Simulation summary

Fe3Co2Ni3 (space group P4mm), (110) surface, 3.4 Å film by HSE06 (remark: doubtful) → electron work function 4.17 eV
SrPd4In6 (space group No. 121), (001)-oriented surface, film thickness 10.0 Å by PBEsol → electron work function 4.18 eV